{"formula": "GeSi3O8", "sg": "C2", "case": "neutral Si interstitial, 24-atom cell", "xc": "HSE06@PBE", "calculated maximum gap around the Fermi energy [eV]": 3.700, "calculated E_LUMO − E_HOMO [eV]": 3.700}
{"formula": "MoGeSi(110) surface", "sg": "I4mm", "case": "11.6 Å film", "xc": "PBE", "density of electronic states g(E) within roughly 0.2 eV on either side of the Fermi level [states/eV per atom]": 0.579}
{"formula": "MnPdAs", "sg": "P31m", "case": "neutral point defect Mn_As (next to 6 Mn and 3 Pd), 27-atom cell", "xc": "PBE", "density of electronic states g(E) within roughly 0.4 eV on either side of the Fermi level [states/eV per atom]": 0.639, "spin polarization P close to the Fermi level [%]": -15.94, "total magnetic moment per cell [μ_B]": 35.89, "largest atomic spin magnetic moment [μ_B]": 3.775}
{"formula": "InTe", "case": "freestanding sheet", "xc": "r²SCAN", "EA [eV]": 3.87}
{"formula": "CoAl", "case": "thin film exposing the (110) face, about 10 Å thick, with Ga for the outermost Al", "xc": "PBEsol", "net magnetization [μ_B/atom]": 0.00}
{"formula": "3R-MoSe2", "sg": "R3m", "case": "freestanding sheet, 1 layer", "xc": "LDA", "EA [eV]": 4.02}
{"formula": "PdPTe(010) surface", "sg": "Cm", "case": "5.4 Å film", "xc": "PBEsol", "density of electronic states g(E) within roughly 0.2 eV on either side of the Fermi level [states/eV per atom]": 0.603}
{"formula": "rhombohedral AlF3", "xc": "HSE06@PBE", "calculated maximum gap around the Fermi energy [eV]": 10.29, "calculated E_LUMO − E_HOMO [eV]": 10.29, "measured": "band gap 11.0 eV (approximate value)"}
{"formula": "TiNbO4", "sg": "Cmmm", "case": "(010) surface, 10.2 Å film", "xc": "CHGNet 0.3.0 (machine-learned potential)", "surface energy γ [J/m^2]": 0.37}
{"formula": "MoReS2Se2", "sg": "Cm", "case": "freestanding sheet, 1 layer", "xc": "rev-vdW-DF2", "density of electronic states g(E) within roughly 0.2 eV on either side of the Fermi level [states/eV per atom]": 0.479}
{"formula": "ScN", "sg": "I4/mmm", "case": "neutral point defect H_i, under +1.6% of biaxial strain in the (001) plane, 32-atom cell", "xc": "PBEsol", "density of electronic states g(E) within roughly 0.4 eV on either side of the Fermi level [states/eV per atom]": 0.070}
{"formula": "TiSnSi2O8", "sg": "Pm", "xc": "SevenNet-0 (machine-learned potential)", "bulk elastic modulus [GPa]": 239}